At the r²SCAN+rVV10 level, the band of the bend of OH bonded to Si (2 modes per cell) at the reacting site before the step O-HfI3* + NH3 → O-HfI2(NH2)* + HI (earlier: HfI4 binds at O-H and loses I as HI) on SiO2(101) (α-cristobalite, 4.9 single silanols/nm²) (1.6 nm² supercell) (remark: such values missed their lab check in r2SCAN+rVV10) shows a harmonic band position averaged over modes with intensities as weights of 877 cm-1.